{"formula": "ordered CuGa0.5Al0.5Se2", "sg": "I-4", "xc": "r²SCAN", "pressure coefficient of the mean refractive index [10⁻³ per GPa]": -10.76, "maximum stress-optic constant C [per TPa]": 33.46, "maximum acousto-optic figure of merit M2 for longitudinal waves [10⁻¹⁵ s³/kg]": 37.39, "max. Brillouin FOM (n⁷p²/ρv) [10⁻⁹ m² s/kg]": 172.5}